First-principles data

Compound, Space group, System, Method, Result, expt.
MnFeRu2Ga2, P-3m1, (01-12) surface, DFT-r2SCAN, γ_surf 1.90 J m-2, -
Nb3SI7, #12, -, DFT-HSE06, calculated minimum direct energy gap 1.54 eV, -
Ge4MoReN8, #51, -, DFT-r2SCAN, reflectance difference between polarizations at 555 nm 5 points, -
MgZr4N6, #12, temperature: 300, Boltzmann equation in r2SCAN, "average lattice thermal conductivity at 300 K from the Boltzmann transport equation with r2SCAN 9.53 W m⁻¹ K⁻¹; lattice thermal conductivity along the least conductive direction at 300 K (BTE, r2SCAN) 7.21 W m⁻¹ K⁻¹; ratio of maximum to minimum directional lattice thermal conductivity at 300 K from the Boltzmann transport equation with the r2SCAN functional 1.92; mean phonon Γ/ω at 300 K (r2SCAN BTE) 1.97 %; fraction of the phonon thermal conductivity carried by interband tunneling at 300 K (r2SCAN BTE) 4.66 %", -
Li11NiV3O10F5, C2, -, r2SCAN+U, bulk modulus 105 GPa, -
V2O, #136, non-spin-polarized, DFT-r2SCAN, ΔEf -1.33 eV per atom, V2O (monoclinic): formation enthalpy = -458 kJ/mol (298 K)
karrooite (MgTi2O5), Cmcm, wavelength: 193, "HSE06 with independent particles, at long wavelengths", "n(0) (HSE06, IPA) 2.03; Δn(ω→0) (IPA on HSE06 bands) 0.093", "refractive index = 2.11 (at 589 nm, least principal value)"
In2TeO6, #136, "temperature: 300, mass of: In, mass: 70.0", "Boltzmann equation in PET-MAD, on a structure that the potential relaxed and DFT didn't, with In's mass set to 70", "wave-like tunneling fraction of κL at 300 K from the Boltzmann transport equation with a machine learning potential and one element's atomic mass altered 2.34 %; four-phonon scattering fraction for heat-carrying phonons at 300 K (BTE, MLIP, one element's mass changed) 9.2 %; κ-weighted median phonon MFP at 300 K with mass substitution on one element (Boltzmann transport, ML force field) 67.1 nm; phonon BTE thermal conductivity in the a direction at 300 K from an ML potential with a modified mass for one atomic species 18.80 W m⁻¹ K⁻¹; κph,b (300 K, BTE with an ML potential, modified mass for one atomic species) 18.80 W m⁻¹ K⁻¹; κ_lat,c (300 K, BTE, ML potential, mass substitution on one element) 17.93 W m⁻¹ K⁻¹", -
YPaO4, #141, -, "HSE06, on the structure from r2SCAN", ε∞ (HSE06) 4.56, -
Zn2Ni3O8, P63mc, -, r2SCAN+U+rVV10, density 5.80 g/cm3; ΔE vs. competing phases 103 meV per atom, -
Ti5C4O, #87, spin-orbit: if heavy, linear response in r2SCAN, electron-phonon coupling constant 0.34, -
BaSrMgMoO6, #216, -, DFT-PBEsol, density 5.80 g/cm3; ΔE vs. competing phases 10 meV per atom, -